With r²SCAN, we obtain for BaLuAgS3 [Cmcm] (biaxially strained by +0.5% in the (001) plane) a theoretical band gap of 1.97 eV. Calculations on Sn4CdSe2Te3 [R3m] (fixed Pb4CdSe2Te3 cell) with HSE06 yield a theoretical band gap of 0.70 eV. Calculations on C4OS5 [Pc] (P = 8 GPa) with rVV10 yield a theoretical band gap of 1.20 eV. With r²SCAN, we obtain for WAlO4 [Imm2] a theoretical band gap of 0.00 eV. With MS1, we obtain for Ba2PdLi3Ga4 [P-4m2] a theoretical band gap of 0.00 eV. With DD-r2SCANH, we obtain for C4H6N4O3S2 [P-1] a theoretical band gap of 6.12 eV. With WC, we obtain for GeSi3C3Sn [P3m1] (uniaxial strain ∥ [0001]: -1%) a theoretical band gap of 0.00 eV. With MS-PBEl, we obtain for CSe2 [Pa-3] (P = 2 GPa) a theoretical band gap of 2.22 eV. Calculations on GeFBr [C2/m] with HSE06 yield a theoretical band gap of 3.57 eV. Calculations on C23H12F3NO6Se4 [P-1] (fixed C23H12F3NO6S4 cell) with DSH yield a theoretical band gap of 2.74 eV. With TM, we obtain for CsHg2TlTe4 [I222] a theoretical band gap of 0.95 eV. With PBEsol+DMFT, we obtain for cubic RbMnCl3 a theoretical band gap of 4.41 eV. Calculations on C2Cl16Si6 [P-1] with DD-RSH-CAM yield a theoretical band gap of 7.89 eV. With HSE06, we obtain for Au3Ni5 [I-4m2] (spin polarisation off) a theoretical band gap of 0.00 eV. With HSE06, we obtain for Cs2HfO3 [P21/c] a theoretical band gap of 4.48 eV. Calculations on CuInSe2 [C2/m] (P2/m-type order, 50% pairs of dissimilar atoms) with HSE06 yield a theoretical band gap of 0.00 eV. When CuInSe2 (I-42d) is measured, the band gap is 1.01 eV.